DFT results

compound  symmetry  system  functional  result
Co1 Cs2 F6 In1  Fm-3m  -  DFT-PBE  net spin moment 0.22 μ_B/atom
Zn2HfGeO6  R3  -  DFT-HSE06  theoretical energy band gap 4.98 eV
ordered Cd0.5Zn0.5Te  P3m1  -  PET-OMAD-S (machine-learned potential)  GH 17.28 GPa; Young's modulus E in the Hill approximation 45.71 GPa; elastic stiffness constant C11 64.64 GPa; elastic stiffness constant C12 33.47 GPa; elastic stiffness constant C13 26.61 GPa; elastic stiffness constant C33 85.20 GPa
Cl3 O1 Sb1  P42/mnm  1.5 GPa  r2SCAN+rVV10  conduction-band effective mass 1.32 mₑ
AlCl3 (aluminium trichloride)  C2/m  +1.5% (001) biaxial strain  PBE+D3(BJ)  total (electronic + ionic) dielectric constant 5.8
WNbCN  R3m  -  DFT-PBE  atomic volume 10.9 Å³/atom
Ag1 Mg14 Sb1  P-6m2  under uniaxial strain of +1% in the [0001] direction  DFT-r2SCAN  length of lattice vector a 6.261 angstrom; c-axis lattice parameter 10.32 angstrom; theoretical density 2.700 g cm⁻³; mean nearest-neighbor separation 3.106 angstrom; shortest Ag nearest-neighbour distance 3.090 angstrom; maximum first-shell Ag–neighbour separation r_max 3.130 angstrom
ordered W0.5Mo0.5Se1.75Te0.25  P3m1  -  PBE+D3(BJ)  conduction-band effective mass 0.52 mₑ